Task: estimate the r²SCAN result for MgCu$_4$As$_2$ in P4$_2$/mnm, #136.
Answer: imaginary part of the interband dielectric function at 0.5 eV 19, imaginary part of the interband dielectric function at 0.75 eV 12, imaginary part of the interband dielectric function at 1 eV 12, imaginary part of the interband dielectric function at 1.25 eV 13, imaginary part of the interband dielectric function at 1.5 eV 14 and imaginary part of the interband dielectric function at 2 eV 21

Task: estimate the r2SCAN+rVV10 result for YB in Cmcm.
Answer: imaginary part of the interband dielectric function at 3 eV 6.0 and imaginary part of the interband dielectric function at 5 eV 5.2

Q: What does r²SCAN give for Ca$_3$Pt$_3$Al$_8$ in C2/m, #12?
A: The imaginary part of the interband dielectric function at 3 eV is 12 and the imaginary part of the interband dielectric function at 5 eV is 6.2.

Task: estimate the r²SCAN result for SrMgPt$_2$Ga$_2$ in P$\bar{3}$m1, #164.
Answer: imaginary part of the interband dielectric function at 3 eV 10 and imaginary part of the interband dielectric function at 5 eV 5.2